First-principles data

| Crystal | Space group | System | Theory | Calculated bandgap energy [eV] | experiment |
|---|---|---|---|---|---|
| orthorhombic MgNi₂Zr | Amm2 | - | PBEsol+DMFT | 0.0 | - |
| hexagonal GaInSeTe | P6₃mc | - | MS1 | 0.9 | - |
| rhombohedral scandium sesquitelluride (Sc₂Te₃) | R3̄c | (0001) face, 9.9 Å slab | HISS | 1.6 | - |
| monoclinic Sc₃Te₄ | C2/m | (110) face, 3.9 Å slab | HSE12 | 0.0 | - |
| tetragonal AgNa₂O₄P | I4̄2m | - | BLYP | 1.8 | - |
| rutile SnO2 | P42/mnm | (101) surface, 8.0 Å film | LDA | 0.6 | SnO2 (P42/mnm): band gap 3.7 eV (n-type) |
| monoclinic ClCuIn₂Se₃ | Cm | (010) face, 6.1 Å slab | HSE06 | 1.8 | - |
| PdSn | - | thin (110)-oriented layer, ca. 10 Å thick | HISS | 0.0 | - |
| trigonal Mo₃Nb₄W₂ | P3̄m1 | - | HISS | 0.0 | - |
| orthorhombic PtSi₂Zr | Cmcm | - | HISS | 0.0 | - |
| cubic AgInLaSr | F4̄3m | (110) face, 8.2 Å slab | HSEsol+SOC | 0.0 | - |
| Bi2O2S | Pnnm | (001) surface, 7.6 Å film | r²SCAN | 2.0 | - |